CsBrF₂ [P6₃/mmc, no. 194] by HSE06+BSE → E_b^exc of the direct-exciton ground state 4.099 eV, lowest bright exciton energy 3.115 eV
Y3ScO6 [R3] by HSE06+BSE → E_b^exc of the direct-exciton ground state 0.796 eV, lowest bright exciton energy 5.591 eV, 589 nm refractive index with excitonic contributions included 2.089
C₄H₉PO₄Se [Pc, no. 7] by G0W0+BSE → E_b^exc of the direct-exciton ground state 2.440 eV, 589 nm refractive index with excitonic contributions included 1.668
BaSrPbF6 [Imm2] by HSE06+BSE → E_b^exc of the direct-exciton ground state 1.520 eV, lowest bright exciton energy 5.165 eV, 589 nm refractive index with excitonic contributions included 1.717
cubic double perovskite Sr₂AlTaO₆, ε_biax = +1.5% in the (110) plane, all other strains zero by HSE06+BSE → E_b^exc of the direct-exciton ground state 0.716 eV, power reflection coefficient at 589 nm 13.88 %, n(589 nm) 2.187
C₆H₇NO₃ [P2₁/m, no. 11], 6 GPa by HSE06+BSE → E_b^exc of the direct-exciton ground state 1.514 eV
Sn₂HfF₈ [C2/m, no. 12] by G0W0+BSE → E_b^exc of the direct-exciton ground state 1.176 eV, 589 nm refractive index with excitonic contributions included 1.732
C₂H₈MgN₂O₄S₂ [P2₁/c, no. 14], 8 GPa by HSE06+BSE → E_b^exc of the direct-exciton ground state 1.563 eV, 589 nm refractive index with excitonic contributions included 1.925
SrSnTi₂O₆ [R3, no. 146] by G0W0+BSE → E_b^exc of the direct-exciton ground state 0.502 eV, lowest bright exciton energy 3.764 eV, 589 nm refractive index with excitonic contributions included 2.255
n-butane (C₄H₁₀) by HSE06+BSE → E_b^exc of the direct-exciton ground state 1.884 eV, lowest bright exciton energy 7.258 eV, 589 nm refractive index with excitonic contributions included 1.602
C₅H₅FBrN [P2₁/m, no. 11] by HSE06+BSE → E_b^exc of the direct-exciton ground state 1.077 eV, lowest bright exciton energy 2.560 eV
K₂NaLaF₆ [I4/m, no. 87], biaxial ε_∥ = +0.75%, (001) plane by HSE06+BSE (remark: doubtful) → E_b^exc of the direct-exciton ground state 2.775 eV, lowest bright exciton energy 6.330 eV, 589 nm refractive index with excitonic contributions included 1.473
Kr [Fm3̄m, no. 225] by HSE06+BSE → E_b^exc of the direct-exciton ground state 2.006 eV, lowest bright exciton energy 6.644 eV, 589 nm refractive index with excitonic contributions included 1.480; vs experiment: Kr (fcc, Fm-3m): exciton binding energy 1.53 eV (Wannier series Rydberg from n>1 states; n=1 exciton deviates, exciton series spectra); Kr (solid, Fm-3m): refractive index 1.367 (at 589 nm, 67 K)
Rb₂AgBiF₆ [Fm3̄m, no. 225] by HSE06+BSE → E_b^exc of the direct-exciton ground state 2.407 eV, lowest bright exciton energy 3.870 eV, threshold energy for strong absorption (10 per micrometer) 3.690 eV
CBrAs [R3m, no. 160], biaxial ε_∥ = -1%, (0001) plane by HSE06+BSE → E_b^exc of the direct-exciton ground state 2.593 eV, lowest bright exciton energy 3.308 eV
B₂Br₃I₃ [P6̄, no. 174], 1 GPa by G0W0+BSE → E_b^exc of the direct-exciton ground state 1.693 eV, lowest bright exciton energy 3.966 eV, 589 nm refractive index with excitonic contributions included 1.960